Computed values

With DFT-r2SCAN, we obtain for cubic PdSn (P213) a density of electronic states g(E) within roughly 0.2 eV on either side of the Fermi level of 0.274 states/eV per atom.
Calculations on SnGe3 (R3m) (+1.5% biaxial strain in the (0001) plane) with vdW-DF2 yield a density of electronic states g(E) within roughly 0.2 eV on either side of the Fermi level of 0.164 states/eV per atom, an average v_F of 5.534 10⁵ m/s, a strain energy of 3.224 meV/atom and a mean biaxial stress (tension positive) of 1.213 GPa.
With r2SCAN-L, we obtain for tetragonal WNi2Au (P4/mmm) (lattice parameters set to WNi2Cu values) a density of electronic states g(E) within roughly 0.2 eV on either side of the Fermi level of 0.530 states/eV per atom and an average v_F of 4.734 10⁵ m/s.
Calculations on rhombohedral Si5CGe4 (R3m) ([0001] axis strained by -3%, remaining dimensions unchanged) with r2SCAN+SOC yield a density of electronic states g(E) within roughly 0.2 eV on either side of the Fermi level of 0.051 states/eV per atom.
Calculations on hexagonal Nb2AgC (P63/mmc) with DFT-PBEsol yield a density of electronic states g(E) within roughly 0.2 eV on either side of the Fermi level of 0.532 states/eV per atom, a modulus of rigidity (Hill average) of 61.20 GPa, a Young's modulus E in the Hill approximation of 164.4 GPa, a C11 of 303.9 GPa, a C12 of 123.9 GPa and a C13 of 112.8 GPa.
With MS2, we obtain for tetragonal HfTiAg (P4/nmm) a density of electronic states g(E) within roughly 0.2 eV on either side of the Fermi level of 0.680 states/eV per atom.
Calculations on beta-NbH with SCAN yield a density of electronic states g(E) within roughly 0.2 eV on either side of the Fermi level of 0.255 states/eV per atom and an average v_F of 6.531 10⁵ m/s.
With DFT-HSE06, we obtain for tetragonal HfTiWSn (P4mm) a density of electronic states g(E) within roughly 0.2 eV on either side of the Fermi level of 0.382 states/eV per atom and an average v_F of 4.080 10⁵ m/s.
With DFT-HSE06, we obtain for tetragonal WRu2Ni (P4/mmm) a density of electronic states g(E) within roughly 0.2 eV on either side of the Fermi level of 0.336 states/eV per atom, an average v_F of 7.153 10⁵ m/s, a modulus of rigidity (Hill average) of 175.8 GPa, a Young's modulus E in the Hill approximation of 447.0 GPa, a C11 of 516.9 GPa and a C12 of 179.1 GPa.
Calculations on hexagonal BaCa (P63/mmc) with DFT-PBEsol yield a density of electronic states g(E) within roughly 0.2 eV on either side of the Fermi level of 1.233 states/eV per atom, an average v_F of 2.511 10⁵ m/s, an unscreened plasma energy averaged over polarisation directions of 2.412 eV, an unscreened plasma energy in the basal plane of 2.360 eV, a free-carrier plasma energy in the c direction of 2.513 eV and an orientation-averaged ρλ product of 28.63 10⁻¹⁶ Ω m².
With DFT-r2SCAN, we obtain for tetragonal LaPdGa5 (P4/mmm) (remark: doubtful) a density of electronic states g(E) within roughly 0.2 eV on either side of the Fermi level of 0.421 states/eV per atom.
With DFT (LDA), we obtain for half-Heusler LiInGe a density of electronic states g(E) within roughly 0.2 eV on either side of the Fermi level of 0.038 states/eV per atom.
With DFT-PBEsol, we obtain for trigonal MoNb4CN4 (P3m1) a density of electronic states g(E) within roughly 0.2 eV on either side of the Fermi level of 0.232 states/eV per atom, a modulus of rigidity (Hill average) of 213.6 GPa, a Young's modulus E in the Hill approximation of 528.3 GPa, a C11 of 596.0 GPa, a C12 of 205.9 GPa and a C13 of 158.6 GPa.
With HSEsol, we obtain for rhombohedral Nb2RuMo4 (R3m) a density of electronic states g(E) within roughly 0.2 eV on either side of the Fermi level of 0.472 states/eV per atom.
Calculations on hexagonal PbAgBi (P63mc) with DFT-HSE06 yield a density of electronic states g(E) within roughly 0.2 eV on either side of the Fermi level of 0.213 states/eV per atom, a modulus of rigidity (Hill average) of 14.92 GPa, a Young's modulus E in the Hill approximation of 40.42 GPa, a C11 of 71.19 GPa, a C12 of 47.79 GPa and a C13 of 36.96 GPa.
Calculations on TaV2N3 (R32) (on the lattice of TaW2N3) with r2SCAN+SOC yield a density of electronic states g(E) within roughly 0.2 eV on either side of the Fermi level of 0.072 states/eV per atom.
With DFT-r2SCAN, we obtain for trigonal Mn6N (P-31m) ((0001)-plane biaxial strain: +1.6%, cell clamped out of plane) a density of electronic states g(E) within roughly 0.2 eV on either side of the Fermi level of 1.065 states/eV per atom, a strain energy of 10.87 meV/atom and a mean biaxial stress (tension positive) of 10.49 GPa.
Calculations on rock-salt TaC (Fm-3m) (-1.5% biaxial strain in the (110) plane) with DFT-PBEsol yield a density of electronic states g(E) within roughly 0.2 eV on either side of the Fermi level of 0.302 states/eV per atom, an average v_F of 9.666 10⁵ m/s, a strain energy of 10.43 meV/atom and a mean biaxial stress (tension positive) of -10.76 GPa.
Calculations on monoclinic Si7C (Cm) with GFN1-xTB (tight binding) yield a density of electronic states g(E) within roughly 0.2 eV on either side of the Fermi level of 0.112 states/eV per atom.
With WC, we obtain for tetragonal RhPt2Sn (P4/mmm) (+2.4% axial strain in the [110] direction) a density of electronic states g(E) within roughly 0.2 eV on either side of the Fermi level of 0.643 states/eV per atom and an average v_F of 2.898 10⁵ m/s.
Calculations on AgCuIn (I4mm) with DFT-PBEsol yield a density of electronic states g(E) within roughly 0.2 eV on either side of the Fermi level of 0.251 states/eV per atom and an average v_F of 11.78 10⁵ m/s.
Calculations on Ca4Pt (Pm-3m) with HISS yield a density of electronic states g(E) within roughly 0.2 eV on either side of the Fermi level of 0.509 states/eV per atom.
With r2SCAN+D3(BJ), we obtain for TaPdAl (I4mm) a density of electronic states g(E) within roughly 0.2 eV on either side of the Fermi level of 0.319 states/eV per atom, an average v_F of 5.114 10⁵ m/s, an unscreened plasma energy averaged over polarisation directions of 4.178 eV, an unscreened plasma energy in the basal plane of 4.370 eV, a free-carrier plasma energy in the c direction of 3.766 eV and an orientation-averaged ρλ product of 16.14 10⁻¹⁶ Ω m².
Calculations on rhombohedral MgPt2Zn2Ga2 (R-3m) with TM yield a density of electronic states g(E) within roughly 0.2 eV on either side of the Fermi level of 0.233 states/eV per atom.
With r2SCAN+SOC, we obtain for tetragonal MgV2Rh3 (P4/mmm) a density of electronic states g(E) within roughly 0.2 eV on either side of the Fermi level of 0.747 states/eV per atom, a largest local spin magnetic moment μ_spin of 1.013 μ_B and a maximum absolute local orbital moment of 0.008 μ_B.
With DFT-PBEsol, we obtain for tetragonal Sc3ZrAs2 (P-4m2) a density of electronic states g(E) within roughly 0.2 eV on either side of the Fermi level of 0.834 states/eV per atom, a modulus of rigidity (Hill average) of 55.56 GPa, a Young's modulus E in the Hill approximation of 140.2 GPa, a C11 of 148.3 GPa, a C12 of 63.20 GPa and a C13 of 64.06 GPa.
Calculations on Zr2TiTe6 (P-3m1) with BEEF-vdW yield a density of electronic states g(E) within roughly 0.2 eV on either side of the Fermi level of 0.411 states/eV per atom.
Calculations on tetragonal Zr3Pd2Zn (P4mm) with DFT-r2SCAN yield a density of electronic states g(E) within roughly 0.2 eV on either side of the Fermi level of 0.780 states/eV per atom, an unscreened plasma energy averaged over polarisation directions of 3.080 eV, an unscreened plasma energy in the basal plane of 3.472 eV, a free-carrier plasma energy in the c direction of 2.085 eV, an orientation-averaged ρλ product of 17.39 10⁻¹⁶ Ω m² and a ρλ perpendicular to the c-axis of 13.29 10⁻¹⁶ Ω m².
Calculations on InGa3N3As (P3m1) with DFT-r2SCAN yield a density of electronic states g(E) within roughly 0.2 eV on either side of the Fermi level of 0.068 states/eV per atom.
With DFT-PBEsol, we obtain for tetragonal TaHfW3 (I4mm) a density of electronic states g(E) within roughly 0.2 eV on either side of the Fermi level of 0.837 states/eV per atom, a modulus of rigidity (Hill average) of 87.73 GPa, a Young's modulus E in the Hill approximation of 233.7 GPa, a C11 of 373.2 GPa, a C12 of 171.0 GPa and a C13 of 164.8 GPa.
Calculations on α-WB (I41/amd) with rSCAN yield a density of electronic states g(E) within roughly 0.2 eV on either side of the Fermi level of 0.280 states/eV per atom.
Calculations on rhombohedral Zr2InN (R-3m) (lattice parameters set to Ti2InN values) with HSE03 yield a density of electronic states g(E) within roughly 0.2 eV on either side of the Fermi level of 0.253 states/eV per atom and an average v_F of 5.703 10⁵ m/s.